DFT results

With optB88-vdW//r2SCAN+rVV10, we obtain for the reaction AlMe2(OiPr) → C5H12AlO* + H* (by C-H scission; AlMe2(OiPr) = isopropoxodimethylaluminium) at a full inhibitor layer of acetic acid (bound by AcOH → C2H3O2* + ½ H2; 6.7 per nm²), less one molecule per cell, on bare Cu(111) (1.48 nm² cell) (remark: not checked against measurements; the inhibitors move aside, over an unknown barrier) a transition-state energy (relative to the separated reactants) of 0.45 eV, an activation barrier (from the adsorbed state) of 1.67 eV, a shift of the transition-state energy by the inhibitor (inhibited less uninhibited surface, each at its best site) of 0.88 eV and a reaction energy (from the separated reactants to the adsorbed products) of -0.70 eV.
Calculations on the reaction Si-C + NH3 → Si-NH2 + H-C of one molecule with one Si-C bond in H-containing amorphous SiBCN (8 at.% H, simulated as Si28B24N54C8H10) (on average for 3 bonds taken as representative) with PBE0-D3(BJ) on r2SCAN+rVV10 geometries (remark: barely checked against measurements; the glass is a bond-switching model; this glass's gap and easiest reactions may be those of defects; probably about 0.2 eV too low, to judge by coupled cluster on molecules; many such bonds gave no path; at some sites the attacked bond doesn't fully break; the search may have missed a lower form; at some sites a higher saddle may lie on the way; at some sites the H passes by way of another atom) yield a transition-state energy (relative to the free gas and the empty glass) of 4.91 eV.
With optB88-vdW//r2SCAN+rVV10, we obtain for the reaction O-H* + MoCl5 → O-MoCl4* + HCl at a full inhibitor layer of trimethoxy(propyl)silane (bound by Si(nPr)(OMe)3 + H* → SiC5H13O2* + CH4O; 2.8 per nm²) on amorphous SiO2 with 4.1×10¹⁴ OH/cm² (slab cell with a surface area of 1.45 nm²) (remark: not checked against measurements; a higher saddle may lie on the way; one patch of a glass that a learned potential made; the slab has a lower form) a transition-state energy (relative to the separated reactants) of 2.37 eV, an activation barrier (from the adsorbed state) of 3.05 eV and a shift of the transition-state energy by the inhibitor (inhibited less uninhibited surface, each at its best site) of 2.99 eV.
Calculations on the reaction Mo(NMe2)4 → Mo(NMe2)3* + NMe2* (Mo(NMe2)4 = tetrakis(dimethylamido)molybdenum) at a full inhibitor layer of (dimethylamino)trimethylsilane (bound by SiMe3(NMe2) → SiC5H14N* + ½ H2; 2.0 per nm²), less one molecule per cell, on Mo (110), bare (slab cell with a surface area of 1.54 nm²) with rev-vdW-DF2//r2SCAN+rVV10 (remark: not checked against measurements) yield a transition-state energy (relative to the separated reactants) of -2.60 eV, an activation barrier (from the adsorbed state) of 0.10 eV, a shift of the transition-state energy by the inhibitor (inhibited less uninhibited surface, each at its best site) of 1.25 eV and a reaction energy (from the separated reactants to the adsorbed products) of -3.12 eV.
Calculations on the reaction O-H* + MoCl5 → O-MoCl4* + HCl at a full inhibitor layer of butylphosphonic acid (bound by BuPO3H2 + OH* → PC4H10O3* + H2O; 1.4 per nm²) on amorphous WO3 with 4.1 OH per nm² (a model of tungsten's native oxide) (1.46 nm² cell) with r2SCAN+rVV10 (remark: not checked against measurements; from a constrained structure, not a true saddle; one patch of a glass that a learned potential made; the products lie above the transition state) yield a transition-state energy (relative to the separated reactants) of 0.12 eV and a shift of the transition-state energy by the inhibitor (inhibited less uninhibited surface, each at its best site) of 0.32 eV.
With rev-vdW-DF2//r2SCAN+rVV10, we obtain for the reaction Hf(NMe2)4 → C8H23HfN4* + H* (by C-H scission; Hf(NMe2)4 = tetrakis(dimethylamido)hafnium) at a full inhibitor layer of ethanethiol (bound by EtSH → C2H5S* + ½ H2; 6.3 per nm²), less one molecule per cell, on Ru (0001), bare (slab cell with a surface area of 1.57 nm²) (remark: not checked against measurements) a transition-state energy (relative to the separated reactants) of 1.34 eV, an activation barrier (from the adsorbed state) of 1.89 eV and a shift of the transition-state energy by the inhibitor (inhibited less uninhibited surface, each at its best site) of 4.18 eV.
Calculations on the reaction RuO4 → RuO4* (in which the surface's Si-N bond parts) on a-Si3N4 with an areal density of 4.3 per nm² for NH2 and 4.3 per nm² for NH (slab cell with a surface area of 1.16 nm²) with optB88-vdW//r2SCAN+rVV10 (remark: r2SCAN+rVV10 missed its lab check on barriers; an unconfirmed saddle; its edge-sharing tetrahedra may be unusually reactive; one patch of a glass that a learned potential made; the slab has a lower form) yield a transition-state energy (relative to the separated reactants) of 0.19 eV.
Calculations on the reaction AlMe2(OiPr) → AlC4H10O* + CH3* (AlMe2(OiPr) = isopropoxodimethylaluminium) at a full inhibitor layer of bis(dimethylamino)dimethylsilane (bound by SiMe2(NMe2)2 → SiC4H12N* + C2H6N*; 1.3 per nm²) on bare W(110) (1.48 nm² cell) with r2SCAN+rVV10 (remark: not checked against measurements; from a constrained structure, not a true saddle; the top may be a constrained point on the way into the layer) yield a transition-state energy (relative to the separated reactants) of 0.07 eV and a shift of the transition-state energy by the inhibitor (inhibited less uninhibited surface, each at its best site) of 3.05 eV.